Computed values

Formula; Symmetry; System; Theory; Remark; Threshold defect concentration (10% decrease in lattice thermal conductivity κ_lat, 300 K) [cm⁻³]; Threshold defect concentration (50% decrease in lattice thermal conductivity κ_lat, 300 K) [cm⁻³]
zinc-blende carborundum; -; Ca(Si) defect, charge state -1, 1 unpaired electron, free-carrier scattering neglected; r2SCAN + T-matrix and Boltzmann transport; "this method missed its lab check on dopants that give free carriers; the defect's scattering is probably a little low; leaves out scattering by the defect's spin or reorientation; may not be converged in the phonon mesh"; 2.5e+18; 6.6e+19
diamond (carbon); -; Clᵢ defect, defect charge +1, carrier-phonon scattering not included; PBEsol (partly with r2SCAN force constants) + T-matrix and Boltzmann transport; "the same calculation in r2SCAN missed its lab check on dopants that give free carriers; from a small supercell, whose images affect the defect strongly"; 1.3e+18; 1.6e+19
IGZO (ZnInGaO₄); R3m; La(Zn) defect, ordered host, defect charge +1, carrier scattering of phonons omitted, direction-averaged; PBEsol (partly with r2SCAN force constants) + T-matrix and Boltzmann transport; "the same calculation in r2SCAN missed its lab check on dopants that give free carriers; the defect's scattering is probably a little low; the real, disordered material conducts heat much less well"; 7.6e+18; 2e+20